Calculated properties

compound & symmetry & system & functional & remark & result \\
\hline
ZnGa2SiAs4 & I-42m & Ge substituting for Ga, 1 in 10 & SG4 & doubtful: it includes the strain energy of another functional's geometry & substitution energy 1.31 eV \\
(11-20)-oriented NaRhS$_2$ surface & P-3m1 & 7.2 Å film & HSE06 & doubtful: it includes the strain energy of another functional's geometry & surface energy 1.06 J/m2 \\